Calculated properties

α-cristobalite SiO2(101) with 4.9 single Si-OH groups per nm², reaction Si-O-H* + HfCl4 → Si-O-HfCl3* + HCl (next cycle's ligand exchange; following O-H* + SiCl4 → O-SiCl3* + HCl and then O-SiCl3* + H2O → O-SiCl2(OH)* + HCl and then O-SiCl2(OH)* + H2O → O-SiCl(OH)2* + HCl and then O-SiCl(OH)2* + H2O → O-Si(OH)3* + HCl; the grafted Si is bonded to one O of the surface), A = 1.63 nm² per surface cell; r2SCAN+rVV10; Bader charge of the reacting O atom at the transition state -1.49 e; Bader charge of the reacting H atom at the transition state 0.44 e; Bader charge of the reacting Hf atom at the transition state 2.55 e; Bader charge of the reacting Cl atom at the transition state -0.46 e